Simulation summary

At the HSE06 level, Bi substituting for Pb in tetragonal perovskite PbTiO₃ (remark: this method missed its lab check on levels) shows a spectral width of the emission at room temperature (h⁺ capture, initial q = 0) of 0.62 eV.
According to PBEsol ΔSCF on r2SCAN geometries, Ta on Zn's site in wurtzite ZnO in P63mc (charge +3, atom: Zn with 3 O at 1.90 Å, 5.4 Å from the defect) (remark: such values missed their lab check, which had only other elements) has a Zn 2p XPS chemical shift relative to the defect-free host of 1.57 eV.
At the transition-state theory on optB88-vdW//r2SCAN+rVV10 level, the reaction Zr(NMe2)4 → C8H23N4Zr* + H* (by C-H scission, on the surface's metal atoms; Zr(NMe2)4 = tetrakis(dimethylamido)zirconium) at a full inhibitor layer of bis(dimethylamino)dimethylsilane (bound by SiMe2(NMe2)2 → SiC4H12N* + C2H6N*; 1.1 per nm²), less one molecule per cell, on bare (100) face of TiN (A = 1.78 nm², P = 10 Pa) (remark: not checked against measurements; assumes that the H is carried off; its electronic state is in doubt; with estimated vibrations) shows a log10 of the net rate per site in s⁻¹ at 150 °C, ignoring competing reactions of -3.8, a log10 of the net rate per site in s⁻¹ at 250 °C, ignoring competing reactions of -0.6 and a log10 of the net rate per site in s⁻¹ at 350 °C, ignoring competing reactions of 1.6.
At the r²SCAN level, an In atom (bonded to 5 O; to 6 O without the defect; 2.27 Å from the defect) at an O vacancy (charge +2; the missing O was bonded to 2 In and 2 Zn; nearest metals Zn at 1.9 Å, In at 2.2 Å, In at 2.3 Å, Zn at 2.5 Å and In at 3.6 Å) in amorphous multicomponent oxide with In, Ga and Zn cations in a mole ratio of 3:1:2 (remark: such values missed their lab check, which had only other elements; a learned potential made the glass) shows a C_Q (e²qQ/h) of ¹¹⁵In of 165 MHz and a quadrupolar asymmetry of 0.82.
At the PBEsol at r2SCAN's lattice level, a defect pair of Hf substituting for Si and C substituting for Si in β-Si₃N₄ (charge state -3, C1 symmetry) (remark: the defect has a further local mode, which wasn't calculated) shows a ⟨d(C–N)⟩ over 2 N neighbors of the defect C of 1.397 Å.
At the r2SCAN+rVV10 level, one H atom on free-standing monolayer h-BN with a divacancy (remark: r2SCAN+rVV10 missed the one such barrier measured) shows a transition-state energy for permeation relative to the free atom of -5.02 eV, an energy relative to ½ H2 (at the transition state for passing through) of -2.69 eV and an energy relative to an adatom on the pristine sheet (at the transition state for passing through) of -4.94 eV.
At the LAK on r2SCAN geometries level, an O atom (bonded to 1 In, 2 Ga and 1 Zn; 3.07 Å from the defect) at interstitial H (charge -1; as H on metal; nearest metals In at 1.9 Å, In at 2.2 Å, Ga at 2.6 Å, Ga at 2.6 Å and Zn at 2.8 Å) in non-crystalline InGaZnO₄ (remark: such values missed their lab check; a learned potential made the glass; usually not the lowest form at this charge) shows a NQCC C_Q for ¹⁷O of -3.35 MHz.
At the GGA-PBEsol level, Ruddlesden–Popper Sr₃Ti₂O₇ (remark: the same calculation in r2SCAN+rVV10 missed its lab check) shows a low-frequency dielectric constant (at 0 K) of 139.